Computed values

With optB88-vdW, we obtain for a (010)-oriented film of AgIn5 (around 13 angstroms thick, outermost indium swapped out for lead) (remark: doubtful) a density of states N(E) averaged over approximately EF ± 0.2 eV of 0.489 states/eV per atom.
With r²SCAN, we obtain for a (110) slab of TaMo (I4/mmm) (8.0 Å thick) a density of states N(E) averaged over approximately EF ± 0.2 eV of 0.970 states/eV per atom.
Calculations on a (11-20) slab of RuCu2Al6 (P-3m1) (8.1 Å thick) with r²SCAN yield a density of states N(E) averaged over approximately EF ± 0.2 eV of 0.438 states/eV per atom.
With HSE, we obtain for a (101) slab of Ti2Cr (I4/mmm) (14.5 Å thick) a density of states N(E) averaged over approximately EF ± 0.2 eV of 0.872 states/eV per atom.
Calculations on a (11-20)-oriented film of NiAuSnSb (film thickness ~10 Å, plane indexed on the ordered lattice, Pb replacing the outermost Sn atoms) with DFT-LDA yield a density of states N(E) averaged over approximately EF ± 0.2 eV of 0.531 states/eV per atom.
Calculations on the (010) surface of ZrCoSi (Pnma) (3.8 Å film) with SG4 yield a density of states N(E) averaged over approximately EF ± 0.2 eV of 1.120 states/eV per atom.
Calculations on the (100) surface of NpOs2Si2 (I4/mmm) (6.2 Å film) with GGA-PBEsol yield a density of states N(E) averaged over approximately EF ± 0.2 eV of 2.095 states/eV per atom, a DOS spin polarization near EF of 68.93 % and a largest atomic spin magnetic moment of 3.597 μ_B.
Calculations on a (010) slab of Ti6MoCo5 (Cmmm) (18.8 Å thick) with vdW-DF-C09 yield a density of states N(E) averaged over approximately EF ± 0.2 eV of 0.833 states/eV per atom.
Calculations on a (001) film of RhPt2Bi4 (about 12 Å thick (on the ordered crystal's own axes), with Sb for the outermost Bi) with HISS+SOC yield a density of states N(E) averaged over approximately EF ± 0.2 eV of 0.455 states/eV per atom.
With GGA-PBEsol, we obtain for a (010) film of Ag5Cu (about 8 Å thick ({11-20} on the underlying hexagonal axes), with Cd for the outermost Ag) a density of states N(E) averaged over approximately EF ± 0.2 eV of 0.316 states/eV per atom.
Calculations on a (100) slab of TiCoGeSi (Pmn2_1) (5.7 Å thick) with GGA-PBEsol yield a density of states N(E) averaged over approximately EF ± 0.2 eV of 0.800 states/eV per atom.
Calculations on YRh2Zn2 (P4/mbm) with r²SCAN+D3(BJ) yield a density of states N(E) averaged over approximately EF ± 0.2 eV of 0.289 states/eV per atom.
With SG4, we obtain for a (100) slab of HfAg3 (P4/nmm) (8.0 Å thick) a density of states N(E) averaged over approximately EF ± 0.2 eV of 0.515 states/eV per atom.
With r²SCAN, we obtain for a (100) slab of MgAg2Cu (I4/mmm) (10.0 Å thick) a density of states N(E) averaged over approximately EF ± 0.2 eV of 0.331 states/eV per atom.
Calculations on the (100) surface of PdCu5 (Cmmm) (3.7 Å film) with optB88-vdW yield a density of states N(E) averaged over approximately EF ± 0.2 eV of 0.318 states/eV per atom.
With r²SCAN, we obtain for a (001) slab of YAl (Cmcm) (11.0 Å thick) a density of states N(E) averaged over approximately EF ± 0.2 eV of 0.742 states/eV per atom.
Calculations on the (100) surface of Au4GaSnSb2 (I4/mmm) (8.4 Å film) with GGA-PBEsol yield a density of states N(E) averaged over approximately EF ± 0.2 eV of 0.474 states/eV per atom.
With HSE, we obtain for BaCu2Si (Pmmn) a density of states N(E) averaged over approximately EF ± 0.2 eV of 0.268 states/eV per atom.
With PBEsol+SOC, we obtain for a (110) slab of DyPd2In (Fm-3m) (4.7 Å thick) (remark: doubtful) a density of states N(E) averaged over approximately EF ± 0.2 eV of 1.960 states/eV per atom.
Calculations on a (110) slab of TiRuRhIn (F-43m) (6.6 Å thick) with GGA-PBEsol yield a density of states N(E) averaged over approximately EF ± 0.2 eV of 0.692 states/eV per atom.
With r²SCAN+rVV10, we obtain for the (11-20) surface of Hf3Co2NiSi3 (P3m1) (5.9 Å film) a density of states N(E) averaged over approximately EF ± 0.2 eV of 0.823 states/eV per atom.
Calculations on a (001) slab of Ir2Ni (Pnma) (15.8 Å thick) with HISS yield a density of states N(E) averaged over approximately EF ± 0.2 eV of 0.800 states/eV per atom.
With AM05, we obtain for a (001) slab of Sc2InN (Cmcm) (4.5 Å thick) a density of states N(E) averaged over approximately EF ± 0.2 eV of 0.637 states/eV per atom.
Calculations on a (110) film of Hf2MnRh (about 9 Å thick, with Ir for the outermost Mn) with GGA-PBEsol yield a density of states N(E) averaged over approximately EF ± 0.2 eV of 0.530 states/eV per atom.